First-principles data

Task: estimate the TASK result for a vacant O site with F introduced at the defect near the boundary between Si4O5N2 and (001)-oriented Si (4.7 angstroms inside the Si4O5N2 (amorphous) from interface 1) (remark: one site in one model; its depth differs with its charge; the same calculation in HSE06 missed its lab check).
Answer: defect level (+1/0) above EV of silicon 0.23 eV

Q: What does HISS give for near-interface O interstitial in HfO2/Si(001) (6.5 Å into the amorphous HfO2 from interface 1, the upper (001) face of Si against HfO2, bonded to 3 Hf + 1 O at charge 0, bonded to 3 Hf at charge -2) (remark: one site in one model; one charge is only metastable; includes a wider rearrangement of the stack; its depth differs with its charge; the same calculation in HSE06 missed its lab check)?
A: The defect level (0/-2) above EV of silicon is -0.82 eV.